Computed values

Calculations on the (1 0 1) surface of tetragonal GaRu2Sc3 (space group P4/mmm, tetragonal) (12.2 Å thick film) with DFT (r2SCAN) yield a mean distance to the nearest neighbour of 2.685 Å, a distance between the film's outermost nuclei of 10.94 Å and a shortest distance between two atoms of 2.567 Å.
With MACE-MPA-0 (machine-learned potential), we obtain for S_Se in a sheet of I2Mg2Se (1/7 substitution) a substitution energy of -0.20 eV.